Computed values

Formula	Space group	Theory	Density [g/cc]	Mean NN distance [Å]	Unit-cell edge length a [Å]	Mean distance d_avg of the 6 nearest atoms from the Cl site [Å]	experimental value
rock-salt NaCl	Fm-3m	r2SCAN meta-GGA	2.218	2.797	5.593	2.797	density = 2.165 g/cm³ (halite, 298 K), a = 5.628 Å (fcc)